gaseous Re(OH)4, name: tetrahydroxorhenium; G0W0@ωB97X-D3(BJ)//ωB97X-D3(BJ) (remark: not checked against measurements); binding energy of occupied level 7 counted down from the HOMO, degenerate levels counted once: 12.8 eV; binding energy of occupied level 8 counted down from the HOMO, degenerate levels counted once: 13.1 eV; binding energy of occupied level 9 counted down from the HOMO, degenerate levels counted once: 13.3 eV; binding energy of occupied level 10 counted down from the HOMO, degenerate levels counted once: 14.9 eV; binding energy of occupied level 11 counted down from the HOMO, degenerate levels counted once: 15.2 eV; binding energy of occupied level 12 counted down from the HOMO, degenerate levels counted once: 16.5 eV